Computed values

At the r²SCAN level, Sr2Rh4GeBi3 in P-4m2 shows an electrons per atom (filled shells, Bi 6s) of 1.7, a band centre from the Fermi level (filled shells, Bi 6s) of -11.63 eV, an electrons per atom (filled shells, Bi 6p) of 3.5 and a band centre from the Fermi level (filled shells, Bi 6p) of -3.50 eV.

At the r2SCAN+rVV10 level, La6RhCl11 in C2/m shows an electron mass (at 6° from c) of 2.7 m_e, an electron mass (at 6° from the normal to the bc plane) of 9.4 m_e and an electron mass (along b) of 31 m_e.